First-principles data

Within rev-vdW-DF2//r2SCAN+rVV10, the reaction O-[C5H13O2Si]* + Ru(EtCp)(dmpd) → O-Ru(EtCp)* + [C5H13O2Si]dmpd (Ru(EtCp)(dmpd) = (2,4-dimethylpentadienyl)(ethylcyclopentadienyl)ruthenium) at a full inhibitor layer of trimethoxy(propyl)silane (bound by Si(nPr)(OMe)3 + H* → SiC5H13O2* + CH4O; 2.8 per nm²), less one molecule per cell, on amorphous SiO2 with 4.1×10¹⁴ OH/cm² (slab cell with a surface area of 1.45 nm²) (remark: not checked against measurements; one patch of a glass that a learned potential made; the slab has a lower form) is found to have a reaction energy (from the separated reactants to the adsorbed products) of 2.13 eV. the reaction SiBr3Cl* → SiBr3* + Cl* on Si-terminated Mo3Si(110) was studied in rev-vdW-DF2 (remark: not checked against measurements), where its reaction energy (each species adsorbed separately) equals -1.42 eV. the surface reaction OH(ads) → H(ads) + O(ads) on Ru(0001) was studied in RPBE//rev-vdW-DF2 (remark: not checked against measurements), where its reaction energy (each species adsorbed separately) equals -0.67 eV. Within RPBE//rev-vdW-DF2, the surface reaction TaF5(ads) + SiCl3(ads) → TaF4(ads) + SiCl3F(ads) on Si-terminated TaSi2(10-12) (remark: this method puts whole depositions too far uphill) is found to have a reaction energy (each species adsorbed separately) of -0.14 eV. The reaction Br* + H* → HBr(g) (recombinative desorption) at two bonded surface atoms (Si-Br and Si-H) on otherwise hydrogen-terminated Si(110) surface (lateral cell area of 1.25 nm²) was studied in HSE06-D3(BJ)//r2SCAN+rVV10 (remark: not checked against measurements), where its reaction energy (to the separated products) equals 3.17 eV, its reaction energy (to the adsorbed products, before desorption) equals 2.77 eV and its desorption energy of the gaseous product equals 0.40 eV. Rh(CH3)Cl2* + H* → RhCl2* + CH4* on Rh(111) was studied in RPBE//rev-vdW-DF2 (remark: this method puts whole depositions too far uphill), where its reaction energy (each species adsorbed separately) equals -0.45 eV. Within rev-vdW-DF2, CH3OH* + Cl* → CH3O* + HCl* on Mo(321) (remark: not checked against measurements) is found to have a reaction energy (each species adsorbed separately) of 1.05 eV. The reaction Ti-O + H2 → Ti-H + H-O of one molecule with one Ti-O bond in TiO2 (amorphous) (attack on Ti bonded to 6 O, cleaving one typical 1.92 Å bond to O that links 3 Ti, at 102° and 160° to that bond) was studied in r2SCAN on r2SCAN+rVV10 geometries (remark: the same calculation in r2SCAN+rVV10 missed its lab check on reaction energies; a learned potential made the glass; other bonds change too; the search is unsure in glasses with a metal; reducing the cations instead may be far more favourable; the attacked bond doesn't fully break), where its reaction energy (from the free gas and the empty glass, negative if favourable) equals 1.76 eV. Within rev-vdW-DF2, the splitting of surface-bound Mo(NH3)F4 into surface-bound Mo(NH3)F3 and one fluorine adatom on the (001) face of beta-Mo2N terminated by molybdenum and nitrogen (remark: this method puts whole depositions too far uphill) is found to have a reaction energy (each species adsorbed separately) of 0.30 eV. the elementary step CH2C(CH)OH* + * → CH2C(CH)O* + H* on Pt(111) was studied in rev-vdW-DF2 (remark: not checked against measurements), where its reaction energy (each species adsorbed separately) equals 0.27 eV. the dissociation of adsorbed SiHF into adsorbed SiF and H on the Si/Ti-terminated Ti5Si3(0001) surface was studied in optB88-vdW//rev-vdW-DF2 (remark: not checked against measurements; the program warned about an electronic state), where its reaction energy (each species adsorbed separately) equals -0.56 eV. the reaction SiOCH(CH2N(CH3)2)(CH3)* → dmap* + Si* on Ni/Si-terminated NiSi(111) precovered with 7.8 O per nm² (1.16 nm² cell, dmap: 1-dimethylamino-2-propoxide) was studied in RPBE//rev-vdW-DF2 (remark: not checked against measurements; the surface itself rearranges; the layer rearranges into a lower form than its reference; the layer has a lower arrangement that the search missed; the search may have missed a lower arrangement of the layer), where its reaction energy (each species adsorbed separately) equals -0.47 eV.